DFT-PBEsol gives La3Y2LuSe3S3 (space group Cm) a formation energy per atom of -2.06 eV atom⁻¹. EAM (force field) predicts that Ti4CuAl3 (space group P3m1) has a G_Hill of 25.62 GPa, a Young's modulus (Voigt–Reuss–Hill average) of 69.48 GPa, a C11 of 126.2 GPa, a C12 of 73.22 GPa, a C13 of 47.85 GPa and a C33 of 133.3 GPa.